anorpiment (diarsenic trisulfide)
functional: GW (G0W0@r2SCAN)
calculated maximum bandgap in the neighbourhood of the Fermi energy: 2.749 eV
calculated highest occupied to lowest unoccupied eigenvalue gap: 2.749 eV
experiment: As2S3 (amorphous): optical gap = 2.3 eV (absorption edge, glass)

Au3CuGa2 [Pmmn, #59], (010)-oriented surface, 10.7 Å film
functional: r2SCAN
remark: doubtful
electron work function: 4.5 eV

CdHgSSe [P3m1, #156], neutral Se-site vacancy (site 2 of 3), 36-atom cell
functional: HSE06
calculated maximum bandgap in the neighbourhood of the Fermi energy: 0.979 eV
calculated highest occupied to lowest unoccupied eigenvalue gap: 0.979 eV

LaZrN2 [R-3m], neutral C interstitial, 28-atom cell, from the pure elements
functional: HSE06
remark: doubtful: it includes the strain energy of another functional's geometry
ΔEf: 3.3 eV

Ba3Zn2P4 [C2/m, #12], Zn-site In, 1 in 8
functional: vdW-DF2
remark: doubtful
cell spin magnetic moment: 0.162 μB
largest local magnetic moment (spin contribution): 0.005 μB

CrFePd3Pt3 [Amm2, #38]
functional: PBEsol
magnetization M: 0.9 μB/atom

cation-ordered rock-salt trilithium niobate
functional: HSE06
E_f: -2.5 eV/atom

TiNbO4 [Cm, #8], neutral O-site vacancy (site 8 of 9), 36-atom cell, from the pure elements
functional: MACE-MPA-0 (machine-learned potential)
ΔEf: 5.1 eV

stannite-type CuZn2GaS4, S-site Br, 25% Br
functional: r2SCAN
calculated maximum bandgap in the neighbourhood of the Fermi energy: 0.608 eV
calculated highest occupied to lowest unoccupied eigenvalue gap: 0.000 eV

YCuP [I41md, #109]
functional: PBEsol
lowest Γ-point phonon frequency excluding acoustic modes (imaginary reported as negative): 115.7 1/cm

YAgOSe [R-3m, #166]
functional: r2SCAN+rVV10
hole effective mass (harmonic mean over directions): 0.958 m₀

La3Cu2BiO8 [P4mm, #99], Cu-site Cr (site 1 of 2), 1 in 4
functional: r2SCAN
spin polarisation in the vicinity of the Fermi level: 11.11 %
cell spin magnetic moment: 4.271 μB
largest local magnetic moment (spin contribution): 2.647 μB

BaCuBi [P-6m2, #187]
functional: mBEEF
D(E) averaged from about 0.4 eV below to about 0.4 eV above EF: 0.240 states/eV per atom

HfTiGe2O8 [Imm2, #44]
functional: DD-RSH-CAM
calculated maximum bandgap in the neighbourhood of the Fermi energy: 4.750 eV
calculated highest occupied to lowest unoccupied eigenvalue gap: 4.750 eV

SrPdCuGe2 [I-4m2], (100) surface, 4.3 Å film
functional: HSE12
remark: doubtful: it includes the strain energy of another functional's geometry
surface energy γ: 0.9 J/m²

YGe2NbO6 [Amm2, #38]
functional: PBEsol
remark: without LO-TO splitting
maximum zone-center phonon frequency (no LO-TO splitting): 772 1/cm